DFT results

compound, symmetry, theory, calculated VBM–CBM gap [eV]
In3Se3Br, "P3m1, trigonal", an optimally tuned hybrid with spin-orbit coupling, 2.16